Formula	Space group	System	Theory	ρ_calc [g/cm^3]	Cohesive energy Ec [eV atom⁻¹]
Sn8Te3S12Cl8	P1	spin polarisation off	r²SCAN+rVV10	3.74	3.32